{"compound": "Ru5Si3", "space_group": "Pbam, No. 55", "system": "germanium at the silicon position (8-fold site), 1/12 substitution", "method": "DFT-LDA", "electronic DOS in a window of about ±0.4 eV centered on the Fermi energy [states/eV per atom]": 0.810}
{"compound": "La8RuIrPt2", "space_group": "P2/m", "system": "neutral Ru-on-Pt antisite, 24-atom cell", "method": "r2SCAN meta-GGA", "electronic DOS in a window of about ±0.4 eV centered on the Fermi energy [states/eV per atom]": 0.892}
{"compound": "Zr4IrGa", "space_group": "I422, No. 97", "system": "neutral boron interstitial, 24-atom host supercell", "method": "DFT (PBEsol)", "electronic DOS in a window of about ±0.4 eV centered on the Fermi energy [states/eV per atom]": 0.981}
{"compound": "cubic BaFeO3", "space_group": "Pm-3m", "method": "HSE03", "electronic DOS in a window of about ±0.4 eV centered on the Fermi energy [states/eV per atom]": 0.102, "largest local magnetic moment (spin contribution) [μB]": 3.713}
{"compound": "SrPtAl6", "space_group": "P4/mmm, No. 123", "system": "neutral vacancy on the strontium sublattice, 32-atom host supercell", "method": "v2-sregTM", "electronic DOS in a window of about ±0.4 eV centered on the Fermi energy [states/eV per atom]": 0.322}
{"compound": "Rh3Zn2Al", "space_group": "Cmmm, No. 65", "method": "r2SCAN meta-GGA", "electronic DOS in a window of about ±0.4 eV centered on the Fermi energy [states/eV per atom]": 0.373}
{"compound": "Cs2PbPdCl6", "space_group": "Fm-3m, No. 225", "system": "neutral vacancy on the chlorine sublattice, 40-atom host supercell", "method": "SG4", "electronic DOS in a window of about ±0.4 eV centered on the Fermi energy [states/eV per atom]": 0.331}
{"compound": "half-Heusler MgNiSb", "space_group": "F-43m, No. 216", "system": "cadmium at the magnesium position, Cd doping level: 12.5%", "method": "SG4", "electronic DOS in a window of about ±0.4 eV centered on the Fermi energy [states/eV per atom]": 0.459}